Calculated properties

compound, space group, method, C13 [GPa], C33 [GPa], C44 [GPa], polycrystalline Poisson's ratio ν (Hill average), longitudinal wave velocity of the polycrystalline aggregate [km/s], polycrystalline transverse sound velocity [km/s]
Ac2S2Te, "P-3m1, no. 164", GGA-PBEsol, 39.09, 68.52, 32.84, 0.312, 3.575, 1.869
Sc2RhZn, "P4/mmm, no. 123", GGA-PBEsol, 87.56, 132.7, 58.87, 0.321, 5.159, 2.651